DFT results

amorphous Al72Ta28 oxide; r2SCAN+rVV10 (remark: a learned potential made the glass; this method failed its lab check; its conductivities tend to be low); κAF(600 K) 1.14 W m-1 K-1
amorphous Si₀.₉₄Mg₀.₀₆O₁.₉₄; r2SCAN+rVV10 (remark: a learned potential made the glass; this method failed its lab check; its conductivities tend to be low); κAF(100 K) 0.459 W m-1 K-1; κAF(150 K) 0.635 W m-1 K-1; κAF(200 K) 0.757 W m-1 K-1; κAF(250 K) 0.845 W m-1 K-1; κAF(400 K) 1.00 W m-1 K-1; κAF(500 K) 1.06 W m-1 K-1
amorphous In54Ga37Hf9 oxide; r2SCAN+rVV10 (remark: a learned potential made the glass; this method failed its lab check; its conductivities tend to be low); κAF(600 K) 0.907 W m-1 K-1
amorphous Zn₀.₅₄Ga₀.₂₉Al₀.₁₇Ox; r2SCAN+rVV10 (remark: a learned potential made the glass; this method failed its lab check; its conductivities tend to be low); κAF(100 K) 0.440 W m-1 K-1; κAF(150 K) 0.569 W m-1 K-1; κAF(200 K) 0.655 W m-1 K-1; κAF(250 K) 0.715 W m-1 K-1; κAF(400 K) 0.809 W m-1 K-1; κAF(500 K) 0.839 W m-1 K-1